Formula, Case, Method, (+2/+1) level relative to the valence band maximum [eV], (+2/+1) level's depth below the conduction band minimum [eV], (+1/0) level relative to the valence band maximum [eV], (+1/0) level's depth below the conduction band minimum [eV], (0/−1) level relative to the valence band maximum [eV], (0/−1) level's depth below the conduction band minimum [eV]
perovskite BaSnO3, Mn_Sn defect, HSE06 hybrid DFT, 0.21, 2.30, 0.44, 2.07, 1.96, 0.55